PBEsol + Boltzmann transport with electron-phonon scattering gives NiAs-type SnIr (remark: the same calculation in r2SCAN missed its lab check) a ρ$_{ph}$ along the a axis at 295 K of 7.69 μΩ cm, an electron-phonon resistivity at 295 K along [001] of 16.8 μΩ cm, a phonon-limited ρ (295 K, from direction-averaged σ) of 9.40 μΩ cm and an electron mean free path at 295 K, ρλ/ρ$_{ph}$ of 11.3 nm.
RPBE + Boltzmann transport predicts that orthorhombic CoW$_{2}$B$_{2}$ (Immm) (remark: the same calculation in r2SCAN missed its lab check) has a ρ$_{ph}$ along the a axis at 295 K of 19.3 μΩ cm, a ρ$_{b}$(295 K), phonon-limited of 14.5 μΩ cm, an electron-phonon resistivity at 295 K along [001] of 26.3 μΩ cm and a ρ$_{ph}$,avg at 295 K (average over directions) of 18.9 μΩ cm.